Calculated properties

With r2SCAN-D4//ωB97X-D3(BJ), we obtain for the reactant complex of the gas-phase oxidative addition IrCp + HI → IrHCpI (triplet) (remark: not checked against measurements; strong spin-orbit coupling is left out) a relative enthalpy ΔH at 298 K (isolated reactants taken as zero) of -130.8 kJ mol⁻¹.
With PW6B95-D3(BJ)//ωB97X-D3(BJ), we obtain for the reactant complex of the gas-phase silylation GaF3 + SiHCl3 → Ga(SiCl3)F2 + HF (singlet) (remark: not checked against measurements) a relative enthalpy ΔH at 298 K (isolated reactants taken as zero) of -44.7 kJ mol⁻¹.
Calculations on the reactant complex of the gas-phase protolysis WOF4 + H2O2 → WO(OOH)F3 + HF (singlet) with PBE0-D3(BJ)//ωB97X-D3(BJ) (remark: not checked against measurements) yield a relative enthalpy ΔH at 298 K (isolated reactants taken as zero) of -61.3 kJ mol⁻¹.
Calculations on the association complex formed by SnH2(CH3)2 and BH3 in the gas phase before they exchange ligands to yield SnH3(CH3) and BH2CH3 (singlet) with ωB97M-V//ωB97X-D3(BJ) (remark: not checked against measurements) yield a relative enthalpy ΔH at 298 K (isolated reactants taken as zero) of -65.5 kJ mol⁻¹.
Calculations on the reactant complex of the gas-phase ligand exchange Cu(dmap)2 + SiH2Cl2 → CuH(dmap) + SiHCl2OCH(CH2N(CH3)2)(CH3) (doublet; dmap: 1-dimethylamino-2-propoxide) with PBE0-D3(BJ)//ωB97X-D3(BJ) (remark: not checked against measurements) yield a relative enthalpy ΔH at 298 K (isolated reactants taken as zero) of -67.0 kJ mol⁻¹.
With PW6B95-D3(BJ)//ωB97X-D3(BJ), we obtain for an intermediate of the gas-phase protolysis Pt(CH3)2(cod) + PH3 → Pt(CH3)(PH2)(cod) + CH4 (singlet, whose only reacting bonds are the old Pt-C and the new Pt-P; cod: 1,5-cyclooctadiene) (remark: not checked against measurements) a relative enthalpy ΔH at 298 K (isolated reactants taken as zero) of 51.4 kJ mol⁻¹.
Calculations on the reactant complex of the gas-phase abstraction Ru(C2H5)Cp(CO)2 + Cl → Ru(CH3CH)Cp(CO)2 + HCl (doublet) with PW6B95-D3(BJ)//ωB97X-D3(BJ) (remark: not checked against measurements) yield a relative enthalpy ΔH at 298 K (isolated reactants taken as zero) of -92.8 kJ mol⁻¹.